Simulation summary

the aqueous cleavage of the Ti-O bond of Ti(OSiH3)2(OH)-OSiH3 (a cluster model of a silicate of Ti) by acid hydrolysis with H3O⁺, 3 further explicit waters, etchant at 1 mol/L, hydrolysis by ωB97M-V/SMD//B3LYP-D4 (remark: this method missed its lab check; the metal has fewer neighbors than in many solids, so may react far more easily than its film; the metal may hold too few waters; ωB97M-V's barriers on metals are below measured ones; forms with a further bridge, which can be much lower, were left out) -> overall free-energy barrier ΔG‡ (25 °C, largest climb from the reactants or any earlier minimum) 57.2 kJ mol⁻¹, log10 of the reaction rate per bond in 1/s from the Eyring equation at 25 °C with 1 M etchant 2.8
OH⁻ attack on Si(SiH3)3-H (a cluster representing silicon) with Si–H cleavage in water, no extra explicit H2O, [etchant] = 1 M, associative mechanism by PBE0-D3(BJ)/SMD//B3LYP-D4 (remark: this method missed its lab check; with so few waters the barrier may be far off) -> overall free-energy barrier ΔG‡ (25 °C, largest climb from the reactants or any earlier minimum) 45.0 kJ mol⁻¹, log10 of the reaction rate per bond in 1/s from the Eyring equation at 25 °C with 1 M etchant 4.9
Ge(OH)3-OSiH3 + H3O⁺ acid hydrolysis reaction (aqueous, Ge-O cleavage, SiGe oxide cluster model), 2 additional explicit water molecules, 1 M etchant, associative pathway, not the lowest path found by PBE0-D3(BJ)/SMD//B3LYP-D4 (remark: this method missed its lab check; probably too high, as the hydronium must stay beside the bond) -> overall free-energy barrier ΔG‡ (25 °C, largest climb from the reactants or any earlier minimum) 61.4 kJ mol⁻¹
aqueous cleavage of the Si-C bond of SiF3-CH=CH2 (a cluster model of a low-k film, as made or after a plasma) by water, +3 explicit H2O, pure H2O, associative by LC-ωPBE-D3(BJ)/SMD//B3LYP-D4 (remark: this method missed its lab check) -> overall free-energy barrier ΔG‡ (25 °C, largest climb from the reactants or any earlier minimum) 114.8 kJ mol⁻¹, per-bond log10 TST rate (rate in s⁻¹) in water alone at T = 25 °C -7.3
aqueous Zr-O scission with OH⁻ as the etching species (Zr(OH)F2-OZr(OH)3 cluster for ZrO2), microsolvated by 3 additional H2O, c(etchant) = 1 mol/L, bond hydrolysis by r²SCAN-D4/SMD//B3LYP-D4 (remark: this method missed its lab check; the metal has fewer neighbors than in many solids, so may react far more easily than its film; the metal may hold too few waters; ωB97M-V's barriers on metals are below measured ones; forms with a further bridge, which can be much lower, were left out) -> overall free-energy barrier ΔG‡ (25 °C, largest climb from the reactants or any earlier minimum) 53.9 kJ mol⁻¹, log10 of the reaction rate per bond in 1/s from the Eyring equation at 25 °C with 1 M etchant 3.4
aqueous Si-Ge scission with HF as the etching species (SiH2(GeH3)-GeH3 cluster for SiGe), 2 additional explicit H₂O, etchant at 1 mol L⁻¹, associative reaction path by ωB97M-V/SMD//B3LYP-D4 (remark: this method missed its lab check; ωB97M-V's barriers for Ge and SiGe are far above those from measured etch rates) -> overall free-energy barrier ΔG‡ (25 °C, largest climb from the reactants or any earlier minimum) 105.4 kJ mol⁻¹, log10 of the reaction rate per bond in 1/s from the Eyring equation at 25 °C with 1 M etchant -5.7, log10 of the dilute-limit bimolecular TST rate constant per bond in M⁻¹ s⁻¹ at 25 °C -5.7
breaking of the Si-N bond by F⁻(aq) in silicon nitride modeled as the cluster Si(NH2)2(OH)-NHSiH3, 4 additional explicit H₂O, etchant at 1 mol L⁻¹, associative reaction path by ωB97M-V/SMD//B3LYP-D4 (remark: this method missed its lab check; ωB97M-V's Si-N barriers are far below those from measured etch rates) -> overall free-energy barrier ΔG‡ (25 °C, largest climb from the reactants or any earlier minimum) 64.7 kJ mol⁻¹, log10 of the reaction rate per bond in 1/s from the Eyring equation at 25 °C with 1 M etchant 1.5, log10 of the dilute-limit bimolecular TST rate constant per bond in M⁻¹ s⁻¹ at 25 °C 1.5
the aqueous cleavage of the Si-N bond of Si(CH3)(NH2)2-NHSiH3 (a cluster model of SiCN) by OH⁻ with N(CH3)4⁺, 3 further explicit waters, etchant at 1 mol/L, its parts already together, associative path by r²SCAN-D4/SMD//B3LYP-D4 (remark: this method missed its lab check; ωB97M-V's Si-N barriers are far below those from measured etch rates) -> overall free-energy barrier ΔG‡ (25 °C, largest climb from the reactants or any earlier minimum) 69.8 kJ mol⁻¹, base-10 logarithm of the per-bond Eyring rate in s⁻¹ at 25 °C and a pre-associated etchant concentration of 1 mol L⁻¹ 0.6
Ge–Si bond cleavage in Ge(SiH3)2(OH)-SiH3 (SiGe cluster model) by HF2⁻ and NH4⁺ in aqueous solution, direct mechanism without adduct formation, not the lowest-energy route found, 3 extra explicit waters, 1 mol L⁻¹ pre-associated etchant by r²SCAN-D4/SMD//B3LYP-D4 (remark: this method missed its lab check; ωB97M-V's barriers for Ge and SiGe are far above those from measured etch rates) -> overall free-energy barrier ΔG‡ (25 °C, largest climb from the reactants or any earlier minimum) 143.0 kJ mol⁻¹
the aqueous cleavage of the Si-O bond of Si(OH)2F-OSiH3 (a cluster model of SiO2) by HF, 4 further explicit waters, etchant at 1 mol/L, associative path by ωB97M-V/C-PCM//B3LYP-D4 (remark: this method missed its lab check) -> overall free-energy barrier ΔG‡ (25 °C, largest climb from the reactants or any earlier minimum) 49.6 kJ mol⁻¹, log10 of the reaction rate per bond in 1/s from the Eyring equation at 25 °C with 1 M etchant 4.1
cleavage of the Si–N bond of the silicon nitride cluster model SiF3-N(SiH3)2 by HF in aqueous solution, 6 additional explicit water molecules, 1 M etchant, associative pathway, not the lowest path found by PBE0-D3(BJ)/SMD//B3LYP-D4 (remark: this method missed its lab check; rough, as a constrained structure stands in for a saddle; ωB97M-V's Si-N barriers are far below those from measured etch rates) -> overall free-energy barrier ΔG‡ (25 °C, largest climb from the reactants or any earlier minimum) 37.7 kJ mol⁻¹
the aqueous cleavage of the Si-H bond of Si(SiH3)(OH)2-H (a cluster model of silicon) by OH⁻ with N(CH3)4⁺, 3 further explicit waters, etchant at 1 mol/L, its parts already together, associative path by r²SCAN-D4/SMD//B3LYP-D4 (remark: this method missed its lab check) -> overall free-energy barrier ΔG‡ (25 °C, largest climb from the reactants or any earlier minimum) 44.7 kJ mol⁻¹, base-10 logarithm of the per-bond Eyring rate in s⁻¹ at 25 °C and a pre-associated etchant concentration of 1 mol L⁻¹ 5.0
Si–N bond scission by NH4⁺/HF2⁻ in water for the Si(NHSiH3)(NH2)2-NH2 cluster model of silicon nitride, associative mechanism, not the lowest pathway located, 3 additional explicit waters, preformed etchant complex at 1 mol/L by PBE0-D3(BJ)/SMD//B3LYP-D4 (remark: this method missed its lab check; ωB97M-V's Si-N barriers are far below those from measured etch rates) -> overall free-energy barrier ΔG‡ (25 °C, largest climb from the reactants or any earlier minimum) 30.5 kJ mol⁻¹
H2O2-induced oxidation in water of the Si–Ge linkage in a Si(GeH3)(OH)2–GeH3 cluster representing SiGe, 2 additional explicit water molecules, 1 M etchant, single-step oxidation, alternative to the lowest pathway found by PBE0-D3(BJ)/SMD//B3LYP-D4 (remark: this method missed its lab check; ωB97M-V's barriers for Ge and SiGe are far above those from measured etch rates) -> overall free-energy barrier ΔG‡ (25 °C, largest climb from the reactants or any earlier minimum) 86.1 kJ mol⁻¹
breaking by F⁻ in the presence of NH4⁺, in water, of the Si-Si bond of an edge SiF2-Si on a ten-atom silicon cage capped with H (a (100)-face cluster model of silicon), associative mechanism, not the lowest pathway located, 3 additional explicit waters, preformed etchant complex at 1 mol/L by LC-ωPBE-D3(BJ)/SMD//B3LYP-D4 (remark: this method missed its lab check; rough, as a constrained structure stands in for a saddle) -> overall free-energy barrier ΔG‡ (25 °C, largest climb from the reactants or any earlier minimum) 71.9 kJ mol⁻¹
aqueous Ta-O scission with HF as the etching species (TaO(OH)2-OTaO(OH)2 cluster for Ta2O5), extra explicit H2O: 2, etchant: 1 mol/L, path: alternative to lowest found, mechanism: metal binds incoming group first by r²SCAN-D4/SMD//B3LYP-D4 (remark: this method missed its lab check; the metal has fewer neighbors than in many solids, so may react far more easily than its film; the metal may hold too few waters; ωB97M-V's barriers on metals are below measured ones; forms with a further bridge, which can be much lower, were left out) -> overall free-energy barrier ΔG‡ (25 °C, largest climb from the reactants or any earlier minimum) 63.0 kJ mol⁻¹
the aqueous cleavage of the Si-H bond of SiH(SiH3)2-H (a cluster model of silicon) by HF, 4 further explicit waters, etchant at 1 mol/L, associative path by ωB97M-V/C-PCM//B3LYP-D4 (remark: this method missed its lab check) -> overall free-energy barrier ΔG‡ (25 °C, largest climb from the reactants or any earlier minimum) 96.3 kJ mol⁻¹, log10 of the reaction rate per bond in 1/s from the Eyring equation at 25 °C with 1 M etchant -4.1
reaction of aqueous HF2⁻ with the SiF3–SbH2 cluster (Sb-doped Si model) breaking the Si–Sb bond, 3 additional explicit H₂O, etchant at 1 mol L⁻¹, associative reaction path by ωB97M-V/C-PCM//B3LYP-D4 (remark: this method missed its lab check) -> overall free-energy barrier ΔG‡ (25 °C, largest climb from the reactants or any earlier minimum) 28.2 kJ mol⁻¹, log10 of the reaction rate per bond in 1/s from the Eyring equation at 25 °C with 1 M etchant 7.8
the aqueous cleavage of the B-O bond of B(OH)2-OSi(OH)3 (a cluster model of borosilicate glass) by HF2⁻, 4 further explicit waters, etchant at 1 mol/L, associative path by ωB97M-V/C-PCM//B3LYP-D4 (remark: this method missed its lab check) -> overall free-energy barrier ΔG‡ (25 °C, largest climb from the reactants or any earlier minimum) 40.2 kJ mol⁻¹, log10 of the reaction rate per bond in 1/s from the Eyring equation at 25 °C with 1 M etchant 5.8
the aqueous cleavage of the Al-O bond of AlF2(H2O)-OAl(OH)2(H2O) (a cluster model of Al2O3) by OH⁻, 3 further explicit waters, etchant at 1 mol/L, hydrolysis by ωB97M-V/C-PCM//B3LYP-D4 (remark: this method missed its lab check; the metal has fewer neighbors than in many solids, so may react far more easily than its film; the metal may hold too few waters; ωB97M-V's barriers on metals are below measured ones; forms with a further bridge, which can be much lower, were left out) -> overall free-energy barrier ΔG‡ (25 °C, largest climb from the reactants or any earlier minimum) 15.6 kJ mol⁻¹, log10 of the reaction rate per bond in 1/s from the Eyring equation at 25 °C with 1 M etchant 10.1
the aqueous cleavage of the Si-O bond of Si(OH)2-O in the ring Si(OH)2O(Si(OH)2O) (a cluster model of strained SiO2) by H3PO4, 3 further explicit waters, etchant at 1 mol/L, associative path by ωB97M-V/C-PCM//B3LYP-D4 (remark: this method missed its lab check) -> overall free-energy barrier ΔG‡ (25 °C, largest climb from the reactants or any earlier minimum) 26.2 kJ mol⁻¹, log10 of the reaction rate per bond in 1/s from the Eyring equation at 25 °C with 1 M etchant 8.2
the aqueous cleavage of the Si-Si bond of SiH(OSiH3)(SiH3)-SiH3 (a cluster model of silicon's native oxide) by acid hydrolysis with H3O⁺, 3 further explicit waters, etchant at 1 mol/L, direct path with no adduct by LC-ωPBE-D3(BJ)/SMD//B3LYP-D4 (remark: this method missed its lab check; probably too high, as the hydronium must stay beside the bond) -> overall free-energy barrier ΔG‡ (25 °C, largest climb from the reactants or any earlier minimum) 172.3 kJ mol⁻¹, log10 of the reaction rate per bond in 1/s from the Eyring equation at 25 °C with 1 M etchant -17.4
the aqueous oxidation of the Si-Sn bond of SiF3-SnH3 (a cluster model of SiGeSn) by HO2⁻, 3 further explicit waters, etchant at 1 mol/L, a second alternative to the lowest path found, multistep oxidation by ωB97M-V/SMD//B3LYP-D4 (remark: this method missed its lab check) -> overall free-energy barrier ΔG‡ (25 °C, largest climb from the reactants or any earlier minimum) 47.8 kJ mol⁻¹
the aqueous cleavage of the Si-N bond of SiF2-NH in the ring SiF2NH(SiH2NH) (a cluster model of silicon nitride) by HF with H3O⁺, 3 further explicit waters, etchant at 1 mol/L, its parts already together, associative path by r²SCAN-D4/SMD//B3LYP-D4 (remark: this method missed its lab check; rough, as its top isn't a saddle; ωB97M-V's Si-N barriers are far below those from measured etch rates) -> overall free-energy barrier ΔG‡ (25 °C, largest climb from the reactants or any earlier minimum) 29.5 kJ mol⁻¹, base-10 logarithm of the per-bond Eyring rate in s⁻¹ at 25 °C and a pre-associated etchant concentration of 1 mol L⁻¹ 7.6
reaction in which OH⁻ cleaves the Hf–N bond of Hf(OH)3-NHHf(OH)3, a model fragment of an oxidised hafnium nitride surface, in an aqueous medium, microsolvated by 3 additional H2O, c(etchant) = 1 mol/L, bond hydrolysis by ωB97M-V/C-PCM//B3LYP-D4 (remark: this method missed its lab check; the metal has fewer neighbors than in many solids, so may react far more easily than its film; the metal may hold too few waters; ωB97M-V's barriers on metals are below measured ones; forms with a further bridge, which can be much lower, were left out) -> overall free-energy barrier ΔG‡ (25 °C, largest climb from the reactants or any earlier minimum) 66.5 kJ mol⁻¹, log10 of the reaction rate per bond in 1/s from the Eyring equation at 25 °C with 1 M etchant 1.1
aqueous Si-O scission with H3PO4 as the etching species (Si(OH)3-OSi(OH)3 cluster for SiO2), 3 additional explicit H₂O, etchant at 1 mol L⁻¹, associative reaction path by r²SCAN-D4/SMD//B3LYP-D4 (remark: this method missed its lab check) -> overall free-energy barrier ΔG‡ (25 °C, largest climb from the reactants or any earlier minimum) 76.6 kJ mol⁻¹, log10 of the reaction rate per bond in 1/s from the Eyring equation at 25 °C with 1 M etchant -0.6
Al-N bond breaking by H2O in the water-solvated Al(OH)2(H2O)-NHAl(OH)2(H2O) cluster model of AlN, hydrolysis in pure H₂O, 3 explicit waters in addition to the reactants by ωB97M-V/C-PCM//B3LYP-D4 (remark: this method missed its lab check; the metal has fewer neighbors than in many solids, so may react far more easily than its film; the metal may hold too few waters; ωB97M-V's barriers on metals are below measured ones; forms with a further bridge, which can be much lower, were left out) -> overall free-energy barrier ΔG‡ (25 °C, largest climb from the reactants or any earlier minimum) 49.3 kJ mol⁻¹, per-bond log10 TST rate (rate in s⁻¹) in water alone at T = 25 °C 4.1
Ti-O bond breaking by H2O in the water-solvated Ti(OH)F2-OTi(OH)3 cluster model of TiO2, hydrolysis in pure H₂O, 3 explicit waters in addition to the reactants by r²SCAN-D4/SMD//B3LYP-D4 (remark: this method missed its lab check; the metal has fewer neighbors than in many solids, so may react far more easily than its film; the metal may hold too few waters; ωB97M-V's barriers on metals are below measured ones; forms with a further bridge, which can be much lower, were left out) -> overall free-energy barrier ΔG‡ (25 °C, largest climb from the reactants or any earlier minimum) 43.7 kJ mol⁻¹, per-bond log10 TST rate (rate in s⁻¹) in water alone at T = 25 °C 5.1
the aqueous cleavage of the Sn-O bond of Sn(OH)3-OSn(OH)3 (a cluster model of SnO2) by HF2⁻, 2 further explicit waters, etchant at 1 mol/L, a path on which the metal first binds the new group by r²SCAN-D4/SMD//B3LYP-D4 (remark: this method missed its lab check; the metal has fewer neighbors than in many solids, so may react far more easily than its film; the metal may hold too few waters; ωB97M-V's barriers on metals are below measured ones; forms with a further bridge, which can be much lower, were left out) -> overall free-energy barrier ΔG‡ (25 °C, largest climb from the reactants or any earlier minimum) 56.9 kJ mol⁻¹, log10 of the reaction rate per bond in 1/s from the Eyring equation at 25 °C with 1 M etchant 2.8
reaction of HF(aq) with the low-k SiOCH model cluster Si(OH)3-CH3 that cleaves the Si–C bond, 2 further explicit waters, etchant at 1 mol/L, a second alternative to the lowest path found, dissociative path by r²SCAN-D4/SMD//B3LYP-D4 (remark: this method missed its lab check; rough, as a constrained structure stands in for a saddle) -> overall free-energy barrier ΔG‡ (25 °C, largest climb from the reactants or any earlier minimum) 161.1 kJ mol⁻¹
Si–Si scission by NH2O⁻(aq) at Si(OH)F-Si in a Si(100) cluster model (edge site, H-terminated Si10 cage), 3 additional explicit H₂O, etchant at 1 mol L⁻¹, associative reaction path by ωB97M-V/SMD//B3LYP-D4 (remark: this method missed its lab check) -> overall free-energy barrier ΔG‡ (25 °C, largest climb from the reactants or any earlier minimum) 23.1 kJ mol⁻¹, log10 of the reaction rate per bond in 1/s from the Eyring equation at 25 °C with 1 M etchant 8.8
the aqueous oxidation of the Si-Si bond of SiH-Si at a corner of a ten-atom cage cut from silicon and capped with H, as on a (111) face (a cluster model of silicon) by peracetic acid with HF, 3 further explicit waters, etchant at 1 mol/L, its parts already together, an alternative to the lowest path found, one-step oxidation by LC-ωPBE-D3(BJ)/SMD//B3LYP-D4 (remark: this method missed its lab check) -> overall free-energy barrier ΔG‡ (25 °C, largest climb from the reactants or any earlier minimum) 143.2 kJ mol⁻¹